compound; system; functional; remark; Sc-C distance in the transition state (breaking bond) [Å]; magnitude of the transition state's imaginary frequency (rigid slab) [cm-1]; net Bader charge on the adsorbate in the transition state [e]; zero-point correction to the forward barrier [eV]
reaction ScCp2Cl* → ScCpCl* + (Cp)* on Al/Sc-terminated Al3Sc(111) precovered with 3.4 CH3CH(CH2)CH3 per nm²; 2.03 nm² of surface per periodic cell; rev-vdW-DF2; DFT didn't follow the whole path; 3.31; 51; -0.49; -0.01